First-principles data

Compound; Symmetry; System; Method; Remark; Result
pucherite (BiVO4); -; (010) slab, 5.9 Å thick film; DFT (LDA); doubtful: it includes the strain energy of another functional's geometry; surface energy σ 0.44 J m⁻²
Ti2NiPd5; I4/mmm, #139; -; RPA@r2SCAN; -; energy relative to the composition-weighted average of TiPd3 and TiNi3 in their Pm-3m forms 11.09 meV/atom
SnGe2Si5; P3m1; Co substituting for Si (site 4 of 10), 1 in 30; r2SCAN+rVV10; -; DOS within ~0.4 eV of EF 0.136 states/eV per atom
(001) Ta2WC3 surface; I4/mmm, #139; 19.8 Å thick film; HSE03; -; calculated band-gap energy 0.00 eV
c-BAs; -; substitutional gold on the boron site, site fraction 1/27; WC; -; "net magnetic moment of the simulation cell (spin only) 0.000 μ_B; largest single-site spin moment (m_max) 0.000 μ_B"
(010) CsZnAs surface; C2/m, #12; 4.2 Å thick film; HSE12s; -; E_vac − E_CBM 2.60 eV
MgCd2SeTe2; Cm, #8; neutral magnesium on the cadmium site (site 3 of 4), 36-atom host supercell, chemical potentials taken from the elemental phases; hybrid DFT (HSE06); -; energy of formation -1.06 eV
FeIr2; C2/m, #12; -; PBEsol+DMFT; not the ground state; "maximum dynamically screened moment of a d shell in the paramagnetic state 1.149 μ_B; largest unscreened (instantaneous) d-shell local moment 2.147 μ_B; ratio of the quasiparticle effective mass to the band mass 1.891"
In8P3As4Sb; R3m, #160; neutral phosphorus vacancy (site 1 of 3), 48-atom supercell; DFT (r2SCAN); -; "avg. 1NN radial relaxation around the defect (+ outward, − inward) -0.172 Å; maximum change in position of a host atom 0.668 Å"
Ag2InAlTe4; I-4; Cd substituting for In, 1 in 5; hybrid DFT (HSE06); -; "calculated maximum bandgap in the neighbourhood of the Fermi energy 1.481 eV; calculated highest occupied to lowest unoccupied eigenvalue gap 0.000 eV"
BiSb5SeTe8; Cm; sheet, 1 layer; r2SCAN+rVV10; doubtful; E_vac − E_CBM 4.23 eV
(100) Ir3Cu4Al3 surface; P2/m, #10; 22.5 Å thick film; vdW-DF-C09; doubtful: the cells may differ in a second way, such as a distortion that only some of them made, so their differences needn't come from the stated change; DOS within ~0.2 eV of EF 0.450 states/eV per atom
(001) gamma-MnO2 surface; C2/m, #12; 6.0 Å thick film; DFT (LDA); "not the ground state; doubtful: it includes the strain energy of another functional's geometry"; surface energy σ 1.02 J m⁻²
(100) Mg5Sb surface; Cmmm, #65; 4.4 Å thick film; DFT (PBEsol); -; surface energy σ 0.70 J m⁻²
MgCd2ZnSe4; P-42m, #111; neutral magnesium vacancy, 32-atom supercell; DFT (r2SCAN); doubtful: the moment doesn't fit the electron count, so bands are partly filled on this k-mesh; "net magnetic moment of the simulation cell (spin only) 0.889 μ_B; largest single-site spin moment (m_max) 0.111 μ_B"
ZrTiPd; P4/mmm, #123; -; DFT (r2SCAN); -; calculated band-gap energy 0.00 eV
NbFe2Te3; P21/m, #11; sheet, 1 layer thick; rVV10; -; WF 4.53 eV
ZrPtNi2Pd2; Imm2, #44; -; hybrid DFT (HSE06); -; "aggregate shear-wave velocity VS 2.605 km/s; elastic Debye temperature θD 357.4 K"
β′-Mg9Si5; -; substitutional nickel on the magnesium site (11-fold site), site fraction 1/18; DFT (PBEsol); -; energy of substitution 0.78 eV
(110) Pd3CuIn2 surface; P4/mmm, #123; 9.2 Å thick film; DFT (r2SCAN); -; WF 4.61 eV
Ag9Ga2Sn; P4/mmm, #123; neutral silver vacancy (site 2 of 4), 24-atom supercell; OFR2; doubtful; DOS within ~0.4 eV of EF 0.356 states/eV per atom
(110) TaV4Mo5 surface; P4/mmm, #123; 8.7 Å thick film; DFT (r2SCAN); -; WF 4.64 eV
DyAgPb; P63mc, #186; -; DFT (PBEsol); doubtful; DOS within ~0.2 eV of EF 2.361 states/eV per atom
Ru2CoAgAl4; R-3m, #166; neutral aluminum vacancy (14-fold site), 32-atom supercell; HSEsol; -; DOS within ~0.4 eV of EF 0.173 states/eV per atom